We ran r²SCAN on ThCr2Si2-type LuIr₂Si₂ (105) and found that its surface energy σ is 1.97 J m-2.

When ordered Li₄Ba₁.₅Ca₁.₅Si₂N₆ in P2, no. 3 is calculated with r²SCAN, the magnetic moment is 0.00 μB/atom.

We ran r²SCAN on SrV2O6 in Pnma and found that its E_f is -2.82 eV per atom.

When CoV₃O₉ in C2/c, no. 15 is calculated with r2SCAN+U, the B_0 is 41 GPa.

When Sc₂Ti₂N₃ in R3̄m, no. 166 (spin polarisation off) is calculated with r²SCAN, the E_f is -1.76 eV per atom.

We ran r2SCAN+rVV10 on CsRbGdLuO₄ (100) in Pmma, no. 51 and found that its surface energy σ is 0.63 J m-2.

When Cu₅Mo₄O₁₂ in C2/m, no. 12 is calculated with r²SCAN, the computed E_gap is 0.00 eV.

When a Pb substitutional on Bi (Pb(Bi)) in La₃Bi₅O₈I₄Cl₄ in Pmm2, no. 25 is calculated with r2SCAN+rVV10, against HSE06's band edges, the deepest defect energy level (above the VBM or below the CBM, whichever is closer) is 0.38 eV and the acceptor transition level of the dopant relative to the valence-band maximum is 0.38 eV.

We ran a learned potential, harmonic, on a structure that the potential relaxed and DFT didn't on Zn₄Se₃O₁₃ in F4̄3c, no. 219 and found that its wavenumber of the lowest-lying q = 0 optical phonon computed with an ML potential (negative for an unstable mode) is 21 cm-1, its ML-potential frequency of the top Gamma-point phonon excluding the LO shift is 972 cm-1, its lowest phonon frequency at cell-doubling wavevectors from a machine-learning potential (negative if imaginary) is 17 cm-1, its imaginary soft-mode frequency from an ML potential (most negative value, 0 if none) is 0 cm-1, its upper limit of the phonon spectrum predicted by an ML potential is 972 cm-1 and its first moment of the normalised phonon DOS from a machine-learned potential is 397 cm-1.

We ran r2SCAN+U on Cr₂TiO₅ in Cmcm, no. 63 and found that its computed direct gap E_g^dir is 1.84 eV.

We ran r²SCAN on Zr2CS2 in P-3m1 and found that its magnetic moment is 0.00 μB/atom.

We ran r²SCAN on Cu₂Cd₅InS₈ in P2, no. 3 (remark: the magnetic order is undecided) and found that its largest atom-resolved magnetic moment is 0.25 μ_B, its J_s is 0.00 T, its absolute spin polarisation at the Fermi level is 0.00 % and its min(E_non-FM) − E_FM is 0.0 meV per magnetic atom.